Sr₂ZrTiO₆ in P4mm, No. 99 | HSE06 | calculated band gap: 3.48 eV
Co₆PtNi in C2/m, No. 12, [100] axis strained by +2.4%, remaining dimensions unchanged | PBEsol | calculated band gap: 0.00 eV
BeZnSe₂ in Pm, No. 6 | HSE06 | calculated band gap: 3.49 eV
WTi₂SiC₄ in P3m1, No. 156 | HSE06 | calculated band gap: 0.00 eV